Computed values

## amorphous SiO2 (OH/Si = 1/6, modeled as Si36O75H6), one CO molecule, at one cell's lowest site, centred 2.81 Å from the nearest atom of the undisturbed glass, closest contact C to H 2.15 Å
PBE0-D3(BJ) on r2SCAN+rVV10 geometries results
remark: not checked against measurements; the glass is a bond-switching model
E_sol (vs. free gas, < 0 if bound): -0.33 eV

## intermetallic CuAl2 (space group I4/mcm), Mn at the Al position (Mn_Al), rich limits set by the pure elements or spontaneous vacancies, ignoring other compounds
PBEsol on r2SCAN geometries results
remark: not checked against measurements
Mn impurity formation energy in the Cu-rich limit, referenced to bulk Mn: 0.51 eV
Mn impurity formation energy in the Al-rich limit, referenced to bulk Mn: 0.77 eV

## hydrogenated amorphous Si network (H12Si108) in which 10% of the atoms are H, one HCl molecule, at one cell's lowest site, centred 2.52 Å from the nearest atom of the undisturbed glass, closest contact Cl to H 2.56 Å
PBE0-D3(BJ) on r2SCAN+rVV10 geometries results
remark: not checked against measurements; a learned potential made the glass; for the intact gas, which may also react with the glass
E_sol (vs. free gas, < 0 if bound): -0.43 eV

## Au_i in amorphous W2N, relaxed from the largest voids, mean over sites
RPBE on r2SCAN geometries results
remark: not checked against measurements; a learned potential made the glass; the glass settled further at some sites
solution energy with bulk gold as the reference state: 0.47 eV

## an extra Al atom in amorphous Y2O3, charge +3, Fermi level at mid-gap, mean over cells' lowest sites
r2SCAN+rVV10 on r2SCAN geometries results
remark: not checked against measurements; a learned potential made the glass; the glass settled further in some cells
solution energy with bulk aluminum as the reference state: -3.65 eV
E_sol vs. isolated Al atom: -7.39 eV

## tantalum carbide Ta2C (space group P-3m1), Al interstitial (Al_i)
optB86b-vdW on r2SCAN geometries results
remark: not checked against measurements
impurity formation energy of Al with μ_Al = E_bulk(Al): 5.17 eV

## an extra Ru atom in hydrogenated amorphous silicon carbonitride (SiCN:H) with 39% H, charge +1, Fermi level at mid-gap, mean over cells' lowest sites
r2SCAN+rVV10 on r2SCAN geometries results
remark: not checked against measurements; the glass is a bond-switching model; the glass settled further in some cells
solution energy with bulk ruthenium as the reference state: 3.21 eV
E_sol vs. isolated Ru atom: -3.46 eV

## titanium silicide TiSi2 (space group Fddd), C interstitial (C_i), most stable site, C next to 4 Si, C taken from CH4 with release of H2
PBEsol on rescaled r2SCAN geometries results
remark: not checked against measurements
dissolution energy neglecting zero-point vibrations: 3.21 eV
solution energy including r2SCAN zero-point energy: 2.64 eV

## Ru_i in amorphous Y2Si2O7, charge -1, Fermi level at mid-gap, mean over cells' lowest sites
r2SCAN+rVV10 on r2SCAN geometries results
remark: not checked against measurements; a learned potential made the glass
solution energy with bulk ruthenium as the reference state: 4.60 eV
E_sol vs. isolated Ru atom: -2.07 eV

## MoSi2 (space group I4/mmm), Ta on Si's site
r²SCAN results
remark: not checked against measurements; may not be converged with the cell's size
solution energy of Ta relative to bulk Ta and bulk Si: 2.32 eV

## an extra Al atom in amorphous silicon oxycarbide with 9% C and no H, charge 0, mean over cells' lowest sites
DD-PBE0 on r2SCAN geometries results
remark: not checked against measurements; the glass is a bond-switching model
E_sol vs. isolated Al atom: -2.69 eV

## amorphous SiOCN with 11% H (modelled as Si40O40N18C10H14), one H2 molecule, at one cell's lowest site, centred 2.33 Å from the nearest atom of the undisturbed glass, closest contact H to H 2.34 Å
r2SCAN+rVV10 results
remark: not checked against measurements; the glass is a bond-switching model
E_sol (vs. free gas, < 0 if bound): -0.14 eV
E_sol(with ZPE) − E_sol(without ZPE): 0.07 eV